## GeAsSe (Pnna)
r²SCAN+D4 results
density: 4.83 g/cm³
energy above competing phases: -23 meV/atom
experiment: density 5.03 g/cm³ (X-ray density, X-ray diffraction)

## Ca2In2N (R-3m)
r²SCAN+rVV10 results
volume: 22.9 Å³ per atom

## CaFeO3 (Pnma)
DFT-r2SCAN results
shear modulus: 89 GPa
Young's modulus: 229 GPa

## Zn2GeO4 (I-42d), (112)-oriented surface
DFT-r2SCAN results
surface energy: 1.21 J/m²

## HfWB4 (Pbam), no spin
DFT-r2SCAN results
density: 11.48 g/cm³
cohesive energy: 7.04 eV/atom
states at Fermi level: 0.314 per eV per atom

## Pb4Ta6O19 (I23), (110)-oriented surface
DFT-r2SCAN results
surface energy: 0.85 J/m²

## Be2Ge5N8 (P21/m), temperature: 300
Boltzmann equation in the hybrid HSE06 results
mean lattice thermal conductivity in HSE06 at 300 K: 54.0 W/(m K)
lattice thermal conductivity in its worst direction at 300 K by the Boltzmann equation in HSE06: 36.45 W/(m K)
ratio of the best direction's lattice thermal conductivity to the worst's at 300 K by the Boltzmann equation in HSE06: 1.75
mean width of the phonons, as a share of their frequency, at 300 K by the Boltzmann equation in HSE06: 0.31 %
share of the lattice thermal conductivity that is tunnelling between modes at 300 K by the Boltzmann equation in HSE06: 0.38 %

## LiSm3SiS7 (P63)
DFT-HSE06 results
remark: 4f levels left out
computed least direct gap: 2.93 eV

## GdMnNi2Cu2 (Cmmm), (131) surface
DFT-r2SCAN results
work function: 3.91 eV

## BaPb2 (R-3m)
DFT-r2SCAN results
bulk modulus: 29 GPa

## CaCuZn2 (R-3m)
a learned potential, on a structure that the potential relaxed and DFT didn't results
volume by a learned potential, on a structure that it relaxed and DFT didn't: 19.89 Å³ per atom
formation energy by a learned potential, on a structure that it relaxed and DFT didn't: -0.148 eV per atom
energy above rivals by a learned potential, on a structure that it relaxed and DFT didn't: 68 meV per atom

## RbGaSb4 (Pnma), (103)-oriented surface
r²SCAN+rVV10 results
surface energy: 0.57 J/m²

## Zn5Ga12O2N14 (Pm), (010)-oriented surface
DFT-r2SCAN results
surface energy: 1.69 J/m²

## β-SrBr2
G0W0 from r²SCAN (with r²SCAN's spin-orbit coupling added) results
computed least direct gap by G0W0 with spin-orbit coupling: 6.94 eV
computed excess of the least direct gap over the band gap by G0W0 with spin-orbit coupling: 0.30 eV

## hexagonal La2O3, temperature: 300
Boltzmann equation in the hybrid HSE06 results
mean lattice thermal conductivity in HSE06 at 300 K: 3.3 W/(m K)
lattice thermal conductivity in its worst direction at 300 K by the Boltzmann equation in HSE06: 3.08 W/(m K)
ratio of the best direction's lattice thermal conductivity to the worst's at 300 K by the Boltzmann equation in HSE06: 1.09
mean width of the phonons, as a share of their frequency, at 300 K by the Boltzmann equation in HSE06: 4.71 %
share of the lattice thermal conductivity that is tunnelling between modes at 300 K by the Boltzmann equation in HSE06: 9.25 %

## ScW3C (P4/mmm)
DFT-r2SCAN results
density: 13.63 g/cm³
energy above competing phases: 75 meV/atom
cohesive energy: 7.32 eV/atom
states at Fermi level: 0.30 per eV per atom

## Bi2MnTiO6 (P21)
r²SCAN+U results
volume: 13.4 Å³ per atom

## Na4Li3Mo3O12Cl (P-43n)
DFT-r2SCAN results
volume: 17.6 Å³ per atom

## CuAuAs2Te2 (Cc), (110)-oriented surface
DFT-r2SCAN results
surface energy: 0.23 J/m²

## CrHfAsO6 (P-31c)
r²SCAN+U results
energy of formation: -2.52 eV per atom

## BaIr4B4 (P42/n)
DFT-r2SCAN results
volume: 13.4 Å³ per atom

## HfTa3SiB3O16 (P-4m2)
DFT-HSE06 results
density: 7.74 g/cm³
energy above competing phases: 46 meV/atom

## ZnBe2N2 (P-3m1), no spin
DFT-HSE06 results
volume: 7.6 Å³ per atom

## SbAsS3 (P21)
r²SCAN+rVV10 results
shear modulus: 8 GPa
Young's modulus: 20 GPa